Calculated properties

Crystal  Space group  System  Functional  Remark  Result
monoclinic ZrO2  P21/c  interstitial O next to interstitial O, charge +2  r²SCAN  -  net Bader charge of one oxygen atom located 2.9 Å from the center of the defect, for the lower-valued of 2 kinds of site there -1.34 e; partial charge q from Bader analysis of one O atom 2.9 Å away from the defect center, the higher in signed value of 2 types there -0.71 e; net Bader charge of one oxygen atom located 3.0 Å from the center of the defect, for the lower-valued of 2 kinds of site there -1.35 e; partial charge q from Bader analysis of one O atom 3.0 Å away from the defect center, the higher in signed value of 2 types there -1.28 e; Bader effective charge of an individual Zr atom at a distance of 3.6 Å from the defect center 2.68 e; Bader effective charge of an individual O atom at a distance of 3.9 Å from the defect center -1.35 e
Co(CO)3(NO) adsorbed on β-Si3N4(0001) with 6.0 NH2 and 6.0 NH per nm²  -  coverage 0.67 per nm², intact  rev-vdW-DF2//r2SCAN+rVV10  not checked against measurements  adsorption energy E_ads (negative = exothermic) -0.32 eV
Ni  Fm-3m  vacancy-trapped chlorine, ferromagnetic, Cl next to 12 Ni  RPBE  -  Cl LVM energy (lowest of 3 modes, fixed host) 12 meV; Cl vibrational energy ħω (middle of three modes, frozen host lattice) 12 meV; energy of the highest of the three local vibrational modes of Cl in a frozen host lattice 17 meV
interstitial H in a-InGaZnO4 at a reduced density of 5.53 g/cm³  -  mean over O sites bonded to 2 Ga + 1 Zn  r²SCAN  a learned potential made the glass; not checked against measurements  E − ⟨E⟩ over O sites at q = +1 0.10 eV
Al2O3  R-3c  corundum-type structure, in shear on (0001) along [1-100], other stresses relaxed  r²SCAN  -  τ_true(γ = 1.4%) 2.09 GPa; τ_true(γ = 3.5%) 5.15 GPa; τ_true(γ = 7%) 9.87 GPa; τ_true(γ = 10.5%) 13.8 GPa; τ_true(γ = 14%) 16.7 GPa; τ_true(γ = 17.5%) 17.6 GPa
gas-phase dissociative electron attachment e⁻ + InCl2(OEt) → InCl2 + OEt⁻  -  -  ωB97M-V//ωB97X-D3(BJ)  not checked against measurements  0 K thermochemical threshold energy 1.32 eV
extra Cu atom in hydrogenated amorphous silicon carbide (SiC:H) with 42% H  -  charge 0, mean over cells  PBEsol on r2SCAN geometries  not checked against measurements; the glass is a bond-switching model  migration energy barrier to a distance of 10 Å, referenced to the lowest site 1.67 eV
gas-phase dissociative electron attachment e⁻ + Si(O)MeCl → SiMeCl + O⁻  -  -  B2GP-PLYP-D3(BJ)//ωB97X-D3(BJ)  not checked against measurements  0 K thermochemical threshold energy 4.77 eV
amorphous In-Ga-Zn-O (In:Ga:Zn = 10:1:1)  -  O atom (bonded to 3 In and 1 Zn at 2.01 to 2.36 Å), defect-free, quenched sample 1  LAK on r2SCAN geometries  such values missed their lab check; a learned potential made the glass  ¹⁷O NMR quadrupolar coupling parameter C_Q -2.61 MHz
one H2 molecule on free-standing graphene with a Stone-Wales defect  -  -  HSE06-D3(BJ) on r2SCAN+rVV10 geometries  r2SCAN+rVV10 missed its lab check on the few such cases measured  physisorption energy (negative if bound) -0.054 eV
amorphous SiO2 with 4.1 OH per nm²  -  reaction O-[C4H12NSi]* + HfCp(OMe)3 → O-Hf(C5H5)(OMe)2* + [C4H12NSi]OMe (HfCp(OMe)3 = (cyclopentadienyl)trimethoxohafnium) at a full inhibitor layer of bis(dimethylamino)dimethylsilane (bound by SiMe2(NMe2)2 + H* → SiC4H12N* + C2H7N; 2.1 per nm²), 1.45 nm² cell, gas at 10 Pa  transition-state theory on ωB97M-V//r2SCAN+rVV10  not checked against measurements; an unconfirmed saddle; one patch of a glass that a learned potential made; the slab has a lower form; with estimated vibrations  log10 k_fwd (k_fwd in s⁻¹, adsorbed reactant) at 250 °C -5.9
amorphous ternary oxide containing indium and zinc in a mole ratio of 1 to 3  -  O atom (neighbours Zn at 1.98 Å (which has 3 O), Zn at 1.99 Å (5 O), Zn at 2.00 Å (5 O), Zn at 2.01 Å (4 O); 2.72 Å from the defect) at an O vacancy holding two H (charge +1; as two H on metals; the missing O was bonded to 1 In and 3 Zn; nearest metals Zn at 1.9 Å, Zn at 2.1 Å, Zn at 2.2 Å, In at 2.4 Å and Zn at 3.0 Å)  HSE06 on r2SCAN geometries  a learned potential made the glass; the structure isn't a minimum in HSE06; this form is never the stable one in HSE06  atomic s spin population ρs in the PAW sphere 0.002 electrons; p-projected spin density integrated over the atomic PAW sphere 0.061 electrons
surface reaction Al(C2H5)2_ads → Al(C2H5)_ads + C2H5_ads at the Al/Sc-terminated (111) surface of Al3Sc  -  -  harmonic transition-state theory on rev-vdW-DF2  this method missed its lab check on barriers  200 °C forward rate constant, log10(k/s⁻¹) 3.9; 300 °C forward rate constant, log10(k/s⁻¹) 5.3; 400 °C forward rate constant, log10(k/s⁻¹) 6.3; log10 of the backward rate constant in site⁻¹ s⁻¹ at 300 °C and unit coverages 5.9
single Cr adatom on a free-standing pristine InSe monolayer  -  -  HSE06+rVV10 on r2SCAN+rVV10 geometries  the same calculation in r2SCAN+rVV10 missed its lab check  E_bind at the most favourable binding site, free-atom reference, positive when bound 1.42 eV
YAlSi  Cmcm  r2SCAN structure, axes a < c < b  GGA-PBEsol  -  ρ₀λ product along a (constant mean free path approximation) 13.3 ×10⁻¹⁶ Ω m²; ρλ along the b axis at constant λ 33.0 ×10⁻¹⁶ Ω m²; ρλ along the c axis at constant λ 20.1 ×10⁻¹⁶ Ω m²; product of bulk resistivity and electron mean free path ρ0λ (constant λ, conductivity averaged over directions) 19.3 ×10⁻¹⁶ Ω m²
amorphous Ga-Zn oxide (Ga:Zn = 1:1)  -  O atom (bonded to 4 Zn; 3.01 Å from the defect) at an O vacancy (charge 0; the missing O was bonded to 2 Ga and 1 Zn; nearest metals Zn at 1.6 Å, Ga at 1.6 Å, Ga at 2.7 Å, Zn at 3.7 Å and Ga at 3.7 Å)  r²SCAN  such values missed their lab check; a learned potential made the glass  ¹⁷O NMR quadrupolar coupling parameter C_Q 1.56 MHz; quadrupole asymmetry parameter η 0.32
hexagonal La2O3 with a bare (0001) surface  -  Cl atom (bonded to 3 La of the surface) of the adsorbed product of the step MoO2Cl2 → MoO2Cl* + Cl*, coverage 0.83 per nm²  HSE06 ΔSCF on r2SCAN+rVV10 geometries  not checked against measurements; the product may have lower forms; a little less sure, as it converged slowly  chemical shift ΔEb of the chlorine 2p3/2 binding energy relative to chlorine bonded to molybdenum in MoO2Cl2 vapour -3.38 eV
amorphous TiO2 with 4.1 OH per nm²  -  reaction O-[C5H13O2Si]* + MoO2Cl2 → O-MoOCl2(O[C5H13O2Si])* at a full inhibitor layer of trimethoxy(propyl)silane (bound by Si(nPr)(OMe)3 + H* → SiC5H13O2* + CH4O; 2.0 per nm²), less one molecule per cell,, 1.46 nm² cell, gas at 10 Pa  transition-state theory on optB88-vdW//r2SCAN+rVV10  not checked against measurements; from a constrained structure, not a true saddle; one patch of a glass that a learned potential made; with estimated vibrations  log10 k_fwd (k_fwd in s⁻¹, adsorbed reactant) at 400 °C 5.0
m-HfO2  -  interstitial molybdenum, net spin 2 μB at charge +4 and 1 μB at charge +3  DD-r2SCAN  the spin is unsure; an unsure charge correction; the host also self-traps holes; such values missed their lab check  FWHM at 0 K of the luminescence from hole capture by a centre of charge +3 0.49 eV
adsorbed TaNF3 on ε-TaN(10-11) (N termination)  -  -  RPBE//rev-vdW-DF2  the same calculation in rev-vdW-DF2 missed its lab check  formation energy ΔEf with respect to solid tantalum and gaseous HF, NH3 and H2 -5.84 eV
perovskite SrTiO3 with 4 Y for Sr and 4 Al for Ti in 8 formula units  -  one quasi-random cell, stress-free  LDA  not checked against measurements  ΔEf w.r.t. 0.5 SrTiO3 + 0.5 YAlO3 (both perovskite) 192.1 meV per formula unit
gas-phase DI channel e⁻ + BCl2 → 2e⁻ + BCl⁺ + Cl  -  -  PBE0-D3(BJ)//ωB97X-D3(BJ)  not checked against measurements  0 K thermochemical threshold energy 13.48 eV
amorphous ternary oxide containing indium and gallium in a mole ratio of 1 to 1  -  In atom (bonded to 5 O; 3.34 Å from the defect) at interstitial H (charge -1; as H on metal; nearest metals Ga at 1.7 Å, In at 2.0 Å, Ga at 3.3 Å, In at 3.3 Å and In at 3.4 Å)  HSE06 on r2SCAN geometries  such values missed their lab check, which had only other elements; a learned potential made the glass; usually not the lowest form at this charge  ¹¹⁵In nuclear quadrupole coupling constant (C_Q) -240 MHz
the gas-phase ion-pair formation e⁻ + SiH2(thf) → SiH2⁻ + THF⁺ + e⁻  -  thf: tetrahydrofuran  B2GP-PLYP-D3(BJ)//ωB97X-D3(BJ)  not checked against measurements  0 K thermochemical threshold energy 9.26 eV
gas-phase reaction SiMe2(NMe2)2 + HF → SiMe2F(NMe2) + HNMe2  -  -  CCSD(T)//PBE0-D3(BJ)  not checked against measurements  enthalpy change of the reaction at 298 K -91.3 kJ mol⁻¹
one Ru atom on free-standing pristine hexagonal bilayer SiO2  -  at the transition state for passing through  r2SCAN+rVV10  -  deformation energy of the sheet 1.51 eV
Si–O bond-breaking reaction between the F⁻ ion and Si(OH)F2-OH under aqueous conditions  -  3 further explicit waters, etchant at 1 mol/L, associative path  ωB97M-V/C-PCM//B3LYP-D4  this method missed its lab check  G_rel of the 3rd intermediate (adduct, T = 25 °C, zero at isolated reactants) 14.4 kJ mol⁻¹; fourth transition-state free energy with respect to infinitely separated reactants (silicon–oxygen bond cleavage, 25 °C) 16.7 kJ mol⁻¹
amorphous In-Ga-Zn-O (In:Ga:Zn = 1:2:1)  -  O atom (bonded to 3 Ga; 3.13 Å from the defect) at an O vacancy (charge 0; the missing O was bonded to 2 Ga and 1 Zn; nearest metals Zn at 1.6 Å, Ga at 1.6 Å, Ga at 1.6 Å, Ga at 3.1 Å and Ga at 3.3 Å)  r²SCAN  such values missed their lab check; a learned potential made the glass  ¹⁷O NMR quadrupolar coupling parameter C_Q 4.63 MHz; quadrupole asymmetry parameter η 0.17
electron-attachment-induced dissociation of gaseous LaCl into La⁻ and a neutral chlorine atom  -  -  B2GP-PLYP-D3(BJ)//ωB97X-D3(BJ)  not checked against measurements; a ground state's spin is unsure; an atom's spin-orbit lowering may be too small  0 K thermochemical threshold energy 4.87 eV
clean Cu(111) surface  -  reaction Ru(EtCp)2 → C14H17Ru* + H* (by C-H scission; Ru(EtCp)2 = bis(ethylcyclopentadienyl)ruthenium) at a full inhibitor layer of ethanol (bound by EtOH → C2H5O* + ½ H2; 4.7 per nm²), less one molecule per cell,, 1.48 nm² cell, gas at 10 Pa  transition-state theory on rev-vdW-DF2//r2SCAN+rVV10  not checked against measurements; an unconfirmed saddle; the inhibitors move aside, over an unknown barrier; with estimated vibrations  Arrhenius parameter Ea for the rate constant from the adsorbed state at 250 °C 1.38 eV; log10 k_fwd (k_fwd in s⁻¹, adsorbed reactant) at 250 °C 0.6; lg(k_rev/s⁻¹), T = 250 °C 4.3; log10 of the reactive sticking probability at 250 °C -12.6
CuCl2(001)  -  reaction CuBr* + Cl* → Cu vacancy + CuClBr(g) at a top Cu atom (originally bonded to 4 Cl), 1.67 nm² cell  r2SCAN+rVV10  not checked against measurements; a lower magnetic state may exist  energy change on desorption of the etch product 3.50 eV
the gas-phase dissociative electron attachment e⁻ + ReO2(OMe) → ReO(OMe) + O⁻  -  -  B2GP-PLYP-D3(BJ)//ωB97X-D3(BJ)  not checked against measurements  0 K thermochemical threshold energy 5.80 eV